A Zn atom (bonded to 4 O; 3.28 Å from the defect) at an O vacancy holding one H (charge -1; as H on metal; the missing O was bonded to 2 Ga and 2 Zn; nearest metals Zn at 2.0 Å, Ga at 2.0 Å, Zn at 2.0 Å, Ga at 2.4 Å and Zn at 3.3 Å) in InGaZnO4 (amorphous) was studied in DFT-r2SCAN (remark: such values missed their lab check; a learned potential made the glass; metals trap two of the electrons, and in HSE06 such forms are almost never as stable as charge +1; the sign means little, as η is near 1), where its zinc-67 quadrupolar coupling C_Q equals 23.7 MHz and its electric field gradient asymmetry parameter equals 0.93. Within HSE06 on r2SCAN geometries, a Zn atom (bonded to 4 O; to 5 O without the defect; 2.22 Å from the defect) at an O vacancy (charge 0; the missing O was bonded to 2 In and 2 Zn; nearest metals Zn at 1.6 Å, In at 2.0 Å, Zn at 2.2 Å, In at 2.6 Å and Zn at 2.7 Å) in amorphous In-Zn oxide (In:Zn = 1:3) (remark: such values missed their lab check; a learned potential made the glass; it may ionize in a larger cell) is found to have a zinc-67 quadrupolar coupling C_Q of -13.6 MHz. Within LAK on r2SCAN geometries, a Zn atom (bonded to 5 O; 3.92 Å from the defect) at an O vacancy holding one H (charge +1; as H on metal; the missing O was bonded to 2 In and 2 Zn; nearest metals In at 1.9 Å, Zn at 2.5 Å, In at 2.6 Å, Zn at 3.0 Å and Zn at 3.4 Å) in amorphous InGaZnO_x (In/Ga/Zn molar ratio 1/1/2) (remark: such values missed their lab check; a learned potential made the glass) is found to have a zinc-67 quadrupolar coupling C_Q of -16.2 MHz. Within LAK on r2SCAN geometries, a Zn atom (bonded to 4 O; 3.34 Å from the defect) at interstitial H (charge +1; as a hydroxyl; nearest metals Zn at 2.4 Å, Zn at 2.5 Å, Zn at 2.6 Å, Zn at 2.8 Å and Zn at 2.9 Å) in amorphous InGaZnO_x (In/Ga/Zn molar ratio 1/3/6) (remark: such values missed their lab check; a learned potential made the glass; includes a lasting rearrangement of the glass) is found to have a zinc-67 quadrupolar coupling C_Q of -21.0 MHz. Within DFT-r2SCAN, a Zn atom (bonded to 5 O; 3.85 Å from the defect) at an O vacancy (charge +2; the missing O was bonded to 1 In, 1 Ga and 1 Zn; nearest metals Zn at 2.3 Å, Ga at 2.7 Å, In at 3.0 Å, In at 3.1 Å and Ga at 3.4 Å) in amorphous InGaZnO_x (In/Ga/Zn molar ratio 2/1/2) (remark: such values missed their lab check; a learned potential made the glass) is found to have a zinc-67 quadrupolar coupling C_Q of -22.6 MHz and an electric field gradient asymmetry parameter of 0.81. A Zn atom (bonded to 4 O at 1.97 to 2.09 Å) in non-crystalline In-Zn oxide of metal composition In:Zn = 1:5 (defect-free, quenched sample 2) was studied in HSE06 on r2SCAN geometries (remark: such values missed their lab check; a learned potential made the glass), where its zinc-67 quadrupolar coupling C_Q equals 21.6 MHz. Within HSE06 on r2SCAN geometries, a Zn atom (bonded to 4 O; 3.64 Å from the defect) at an O vacancy holding two H (charge +2; as one H on metal and a hydroxyl; the missing O was bonded to 2 Ga and 1 Zn; nearest metals Ga at 1.8 Å, Zn at 1.9 Å, Ga at 2.0 Å, Ga at 3.2 Å and Ga at 3.4 Å) in amorphous InGaZnO_x (In/Ga/Zn molar ratio 1/1/4) (remark: such values missed their lab check; a learned potential made the glass) is found to have a zinc-67 quadrupolar coupling C_Q of -19.1 MHz. A Zn atom (neighbours O at 1.85, 1.92, 2.01 and 2.48 Å; nearest metal Zn at 2.98 Å; 1.92 Å from the defect) at an O vacancy (charge +2; the missing O was bonded to 3 In and 1 Zn; nearest metals Zn at 1.9 Å, In at 2.3 Å, In at 2.6 Å, In at 2.7 Å and In at 3.2 Å) in non-crystalline In-Zn oxide of metal composition In:Zn = 2:1 was studied in LAK on r2SCAN geometries (remark: such values missed their lab check; a learned potential made the glass), where its zinc-67 quadrupolar coupling C_Q equals 48.3 MHz and its electric field gradient asymmetry parameter equals 0.58.